compound; symmetry; functional; result
rhombohedral In13C2; R-3m; DFT (PBEsol); frequency of the lowest Γ-point optical mode (negative values denote imaginary frequencies) 16.83 cm-1
orthorhombic IrCuZn6; Pmm2; HISS; density of states N(E) averaged over approximately EF ± 0.2 eV 0.233 states/eV per atom